Computed values

Crystal, System, Method, Remark, Free-surface segregation energy from a substitutional site in bulk CoSi (negative if bound) (solute on the CoSi fracture surface) [eV]
Al substituting for Co at the coincidence interface of B20 CoSi(001) with Ti-terminated TiN(111), "one solute atom per 1.15 nm², matched at 6:15 surface cells, rotated by 0°, TiN strained by 1.5% and -2.4%", DFT (r2SCAN), "not checked against measurements; an idealized interface, with no sites tried inside the TiN; r2SCAN probably overstates its magnetism; the host has moments that may be an artifact; the interface was relaxed in a higher electronic state; the conductor would break within itself first", -1.34